Computed values

high-temperature hexagonal BaAl₂O₄, +1.2% biaxial strain in the (0001) plane / GGA-PBEsol / strain-induced change in total energy: 2.315 meV per atom / mean in-plane normal stress in the tension-positive convention: 2.132 GPa
Ti₃GaN₂ (P6₃/mmc), at 7.5 GPa / HSE / DOS within ~0.4 eV of E_F: 0.371 states/eV per atom
Ba₂Mg₂Sb₃ (C2/m) / PET-OMat-S (machine-learned potential) / bulk modulus B_0: 32 GPa
Pb3Zn3Se5Te (P3m1) / SevenNet-l3i5 (machine-learned potential) / formation enthalpy: -0.49 eV atom⁻¹
C18H4Cl4As4S4 (P-1) / rVV10 (remark: without LO-TO splitting) / highest-frequency Γ mode without LO–TO splitting: 3104 cm⁻¹
Nb12As3P (Fm-3) / PET-MAD-S 1.6 (machine-learned potential) / lowest optical phonon frequency at Γ (imaginary shown as negative): 120.5 cm⁻¹
Y₂NbVO₈ (I4̄m2) / r²SCAN0 / calculated minimum direct energy gap: 6.091 eV
HfZr₆In (Amm2), +1.6% uniaxial strain along [001] / r²SCAN / a: 8.800 Å / lattice constant b: 6.431 Å / lattice parameter c: 19.50 Å / density: 7.589 g/cc / ⟨d_NN⟩: 3.142 Å / shortest center-to-vertex distance in the Zr coordination polyhedron: 3.128 Å
Pb₄ZnS₅ (R3̄m), on the lattice of Pb4CdS5 / HSE / calculated band gap: 0.87 eV
W2MoSi2 (P4/mbm) / r²SCAN / Voigt–Reuss–Hill shear modulus: 102.8 GPa / Young's modulus (Voigt–Reuss–Hill average): 272.5 GPa / elastic modulus C11: 353.6 GPa / elastic modulus C12: 228.3 GPa / elastic modulus C13: 208.2 GPa / elastic modulus C33: 347.6 GPa
ZnHg₄Se₂Te₃ (I4̄m2) / HSE / calculated minimum direct energy gap: 0.169 eV
Ca₃Ag₂AsP₃ (Cm) / DFT-LDA / formation enthalpy: -0.75 eV atom⁻¹
Sr₂GeO₂S₂ (C2/m) / MACE-MPA-0 (machine-learned potential) / bulk modulus B_0: 63 GPa
CrAg₄ (P1̄), on the lattice of CrPt4 / r²SCAN / calculated band gap: 0.00 eV
MgZr₃N₄ (I4/mmm) / r²SCAN / a: 4.530 Å / lattice parameter c: 9.104 Å / density: 6.294 g/cc / ⟨d_NN⟩: 2.256 Å
scheelite CaWO₄ / DFT-LDA (remark: doubtful: it includes the strain energy of another functional's geometry) / formation enthalpy: -2.98 eV atom⁻¹ [experiment: formation enthalpy -392.5 kcal/mol (298 K)]
TiVCN (R3m) / LAK / calculated band gap: 0.00 eV
ordered Si₀.₃Ge₀.₇ (I4̄m2), +0.8% uniaxial strain along [100] / HSE / calculated band gap: 0.86 eV
Zr₃NbIn₂C₂ (P3m1) / r²SCAN / formation enthalpy: -0.78 eV atom⁻¹
Sn₄Se₃SC₄N₄F₄ (Pm), +1.5% biaxial strain in the (001) plane / GW (G0W0@PBEsol) / calculated band gap: 3.82 eV
VPtGa (Cmcm) / r²SCAN / magnetic moment per atom: 0.00 Bohr magnetons per atom
Co₂PtTiGe (Amm2), at 6 GPa / GGA-PBEsol / DOS within ~0.4 eV of E_F: 0.847 states/eV per atom / highest spin magnetic moment among all atomic sites: 1.037 μ_B
SrZrO₃ (Pnma), +2.4% uniaxial strain along [100] / CAM-B3LYP / calculated band gap: 8.51 eV
Pb6SSe2Te3 (C2/m) / PET-MAD-S 1.6 (machine-learned potential) / lowest optical phonon frequency at Γ (imaginary shown as negative): 28.33 cm⁻¹